Be3 Ta1 in R3̄m, structure optimized with r2SCAN; PBEsol + Boltzmann transport with a constant mean free path (remark: the same calculation in r2SCAN missed its lab check; the mean Hall coefficient's sign depends on the scattering that is assumed); ordinary weak-field Hall coefficient at 295 K (negative if electron-like) (field along a): -0.712 ×10⁻¹⁰ m³/C; ordinary weak-field Hall coefficient at 295 K (negative if electron-like) (field along c): -1.92 ×10⁻¹⁰ m³/C; ordinary weak-field Hall coefficient at 295 K (negative if electron-like) (averaged over directions): -1.12 ×10⁻¹⁰ m³/C
Cu3 Ga8 Lu3 in Immm, structure optimized with r2SCAN, axes chosen so that c > b > a; HSE06 + Boltzmann transport with a constant relaxation time (remark: the same calculation in r2SCAN missed its lab check on Hall coefficients for a constant mean free path; the mean Hall coefficient's sign depends on the scattering that is assumed); ordinary weak-field Hall coefficient at 295 K (negative if electron-like) (field along a): 1.81 ×10⁻¹⁰ m³/C; ordinary weak-field Hall coefficient at 295 K (negative if electron-like) (field along b): -1.93 ×10⁻¹⁰ m³/C; ordinary weak-field Hall coefficient at 295 K (negative if electron-like) (field along c): 11.0 ×10⁻¹⁰ m³/C; ordinary weak-field Hall coefficient at 295 K (negative if electron-like) (averaged over directions): 3.64 ×10⁻¹⁰ m³/C